DFT results

compound  space group  functional  result
TaVO5  Pnma  r²SCAN+U+rVV10  minimum optical vibrational frequency 46 1/cm; highest optical phonon frequency for q → 0 including the nonanalytic term 1039 1/cm; width of the negative-permittivity region between 770 and 1250 cm⁻¹ 131 1/cm
Cu1 Ga1 O6 Ti2  C2/m  r²SCAN  static dielectric constant 22.3
LiTlMg4Zn2O8  I4/mmm  HSE  calculated electronic band gap 3.20 eV
Ga1 Ge2 Sb1 Te6  P312  HSE  calculated electronic band gap 0.36 eV